Formula, Space group, Case, Functional, m_Si at the TS [Bohr magnetons], V_rel (saddle point) [Å^3], Nearest silicon-zirconium distance at the transition state [Å]
Zr, P63/mmc, Si migration by the interstitial mechanism, DFT (r2SCAN), 0.0, 14.4, 2.55